Computed values

| Compound | Case | Functional | Remark | Band composition (share of the assigned motion) [%] |
|---|---|---|---|---|
| OH-terminated amorphous SiO2 (4.1 OH nm⁻²) | band of the bend of OH bonded to Si (mixed with the motion of the slab's own bonds; Si-O stretch of OH bonded to Si; the 2nd highest in wavenumber of 3 such; one mode per cell) at the reacting site before the step O-H* + SiMe3(NEt2) → O-SiMe2(NEt2)* + CH4, A_cell = 1.5 nm² | r²SCAN+rVV10 | one small patch, and a learned potential made the glass; less sure, as it couples to atoms that were held | 59 |
| bare Ir(111) | band of the bend of CH bonded to two C and Pt (mixed with the C-C stretch of CH bonded to two C and Pt; the highest in wavenumber of 4 such; one mode per cell) at the reacting site after the step Pt(MeCp)Me3 → Pt(MeCp)Me2* + Me*, 1.0 nm² cell | r²SCAN+rVV10 | other bonds also changed, which the equation doesn't show; the product may have lower forms | 45 |
| H–Si(100)(2×1) with one Si–H bond per dimer atom | band of the skeletal bend at CH bonded to two C and Si (mixed with the skeletal bend at CH bonded to two C; the higher in wavenumber of 2 such; one mode per cell) at the reacting site after the step Si-H* + CoCp2 → Si-C5H5* + CoH(C5H5), A_cell = 1.2 nm² | r²SCAN+rVV10 | the product may have lower forms | 49 |